DFT results

Compound, Symmetry, Case, Method, Remark, Result
HfNi₂Si₂, I4/mmm, "Cd_Hf, sublattice concentration 1/5", rev-vdW-DF2, doubtful: it includes the strain energy of another functional's geometry, substitution energy E_sub 3.48 eV
CuBC₄N₄, P4̄3m, "F_N, sublattice concentration 1/16", HSE06, -, calculated HOMO-LUMO gap 2.943 eV